Simulation summary

| formula | method | electron drift velocity at breakdown [10⁷ cm/s] |
|---|---|---|
| 40-micron 4H-SiC layer with 2E15/cm³ doping | PBE electron-phonon scattering with PBE bands corrected to HSE06, in an energy-diffusion equation | 0.899 |
| 14 µm thick 3C-C layer with a doping concentration of 2 × 10¹⁵ cm⁻³ | PBE electron-phonon scattering with PBE bands corrected to HSE06, in an energy-diffusion equation | 1.79 |
| layer of sphalerite-structure GaN 30 micrometres thick containing 2 × 10¹⁵ dopants per cubic centimetre | PBE electron-phonon scattering with PBE bands corrected to HSE06, in an energy-diffusion equation | 1.19 |
| hexagonal (2H) AlGaN$_{2}$ of thickness 10 µm and dopant concentration 2.9·10¹⁶ cm⁻³ | PBE electron-phonon scattering with PBE bands corrected to HSE06, in an energy-diffusion equation | 0.820 |
| 0.7 µm thick Al$_{3}$InP$_{4}$ layer with a doping concentration of 3 × 10¹⁶ cm⁻³ | PBE phonon scattering with HSE06-matched bands in an energy-diffusion equation | 0.660 |